First-principles data

| crystal | symmetry | system | functional | remark | result |
|---|---|---|---|---|---|
| W | Im-3m, #229 | tin on the tungsten sublattice at the γ<sub>us</sub> configuration for (112) slip by 1/2[11-1] | r2SCAN | not checked against measurements | segregation energy (on the site nearest the fault plane, negative if bound) -1.126 eV |
| aqueous cleavage of the Al-O bond of [Al(OH)(H2O)4-OH2]²⁺ by water | - | 3 further explicit waters, in pure water, water exchange | ωB97M-V/C-PCM//B3LYP-D4 | this method missed its lab check; the change with temperature is unreliable; continuum solvation is poor at so high a charge; ωB97M-V's barriers on metals are below measured ones | log10 of the Eyring rate per bond in s⁻¹ (80 °C, in pure water) 8.6; log10 of the Eyring rate per bond in s⁻¹ (160 °C, in pure water) 9.6 |